Task: estimate the r²SCAN+rVV10 result for Ce3TlK4Se8 in R-3m, no. 166.
Answer: bare plasma frequency ω_pl 1.12 eV, √⟨v_F²⟩ 1.02 ×10⁵ m/s, interconnect figure of merit ρλ 97.8 ×10⁻¹⁶ Ω m², ω_p,min 0.09 eV, largest principal plasma frequency 1.38 eV and ρλ along the most favorable axis 65.5 ×10⁻¹⁶ Ω m²

Q: What does r²SCAN give for GaFe8Ge2 in Immm, no. 71?
A: The bare plasma frequency ω_pl is 4.39 eV, the √⟨v_F²⟩ is 4.29 ×10⁵ m/s, the interconnect figure of merit ρλ is 13.4 ×10⁻¹⁶ Ω m², the ω_p,min is 4.10 eV, the largest principal plasma frequency is 4.65 eV and the ρλ along the most favorable axis is 11.4 ×10⁻¹⁶ Ω m².